Calculated properties

diamond-cubic Ge, substitutional iron, at the measured lattice, charge -2, spin 2, about D2d symmetry, nucleus: Ge with 4 Ge at 2.45 Å, 7.99 Å from the atom with the most spin, mean of 8 alike
functional: HSE06 hybrid DFT
remark: the isotropic part lacks core polarization
smallest-magnitude principal value of the ⁷³Ge hyperfine tensor: -0.89 MHz
intermediate-magnitude principal value of the ⁷³Ge hyperfine tensor: -0.89 MHz
germanium-73 hyperfine interaction along the principal axis of strongest coupling: -1.05 MHz